Task: estimate the DFT (PBEsol) result for PtZr₃S₆Se₂ [R3̄m] (-0.8% strain applied along the [0001] axis).
Answer: volume 22.1 Å³ per atom

Q: What does DFT (PBEsol) give for CaBeZn2S4 [I-42m]?
A: The volume is 19.7 Å³ per atom.

Task: estimate the SevenNet-l3i5 (machine-learned potential) result for the Ta-Mo-Ir-Co compound TaMoIr₂Co₄ [Cmmm].
Answer: volume 13.0 Å³ per atom

Q: What does HSE06 hybrid DFT give for the W-Ru-Ni compound W₂Ru₃Ni [Cm] (under biaxial strain of -1.2% in the (100) plane)?
A: The volume is 13.7 Å³ per atom.

Task: estimate the r2SCAN meta-GGA result for Mn₅CuGe₂ (manganese copper germanide) [Amm2] (-3% strain applied along the [010] axis).
Answer: mean density of states in a window of roughly ±0.2 eV centred on EF 0.743 states/eV per atom, spin polarization near the Fermi level -37.88 %, largest on-site spin moment 3.537 Bohr magnetons, total energy per atom referenced to zero strain 18.58 meV atom⁻¹ and axial stress under uniaxial loading (tensile positive) -7.625 GPa

Q: What does r2SCAN meta-GGA give for ZrNbC₂ (zirconium niobium carbide) [P3̄m1]?
A: The formation energy from the elements is -0.88 eV per atom.

Task: estimate the DFT (PBEsol) result for GdCo2Ge2 [I4/mmm] (+3% shear strain between [001] and [100]).
Answer: mean nearest-neighbor separation 2.442 angstrom, minimum first-shell distance around Gd 3.023 angstrom and longest Gd bond length in the first coordination shell 3.246 angstrom

Q: What does OFR2 give for the Zr-Ir-Rh-Ga compound Zr₃Ir₂RhGa₃ [P6̄2m]?
A: The mean density of states in a window of roughly ±0.2 eV centred on EF is 0.504 states/eV per atom.